one Ir atom on free-standing monolayer 1H-MoS2 with a vacancy of one Mo and three of its S neighbours (cut from the upper face), where it lands from below | r2SCAN+rVV10 | Q_B(Ir): -0.13 e | Hirshfeld atomic spin moment, Ir: 0.34 Bohr magnetons | M_tot: 3 Bohr magnetons | minimum Ir–S separation: 2.28 Å | minimum Ir–Mo separation: 2.87 Å
amorphous phase of In-Ga-Zn-O with 3:2:1 cation stoichiometry, In atom (neighbours O at 2.10, 2.11, 2.13, 2.19, 2.25 and 2.29 Å; nearest metal Ga at 3.07 Å; 4.93 Å from the defect) at an O vacancy (charge +1; the missing O was bonded to 1 In, 1 Ga and 1 Zn; nearest metals Ga at 1.9 Å, Zn at 2.5 Å, In at 2.6 Å, In at 3.1 Å and Ga at 3.4 Å) | HSE06 on r2SCAN geometries (remark: a learned potential made the glass; it may ionize in a larger cell; this form is never the stable one in HSE06) | s contribution to the local spin moment in the PAW sphere: 0.002 electrons | atomic p spin population (PAW sphere): 0.001 electrons | atomic d spin population ρ_d within the PAW radius: 0.000 electrons